Within r2SCAN+rVV10, the monoclinic P21/c phase of HfO₂ with 12.5% of its cations replaced by Ce plane by plane in adjacent cation planes normal to a of the polar phase (fully relaxed Hf₂₈Ce₄O₆₄ supercell) is found to have a mean Born effective charge of Ce of 5.46 e, a mean Born effective charge of Hf of 5.20 e and a mean Born effective charge of O of -2.62 e.
Ce-doped monoclinic Hf₀.₅Zr₀.₅O₂ (P21/c) with 6.25% of cation sites substituted (epitaxially strained to the (111) plane of the polar phase at +3% biaxial strain, in its own lowest-energy orientation, single Hf₁₅Zr₁₅Ce₂O₆₄ SQS) was studied in r2SCAN+rVV10, where its mean Born effective charge of Ce equals 5.56 e, its mean Born effective charge of Hf equals 5.23 e, its mean Born effective charge of Zr equals 5.29 e and its mean Born effective charge of O equals -2.64 e.